First-principles data

Ca2Si3O8 [#12] (-1% biaxial strain in the (001) plane) was studied in HSE06 hybrid DFT, where its cell volume per atom equals 10 Å³ per atom. YAl [Cmcm] was studied in HSE06 hybrid DFT (remark: doubtful: it relaxed to a cell whose proportions differ from the given one's by over 8%), where its cell volume per atom equals 25 Å³ per atom.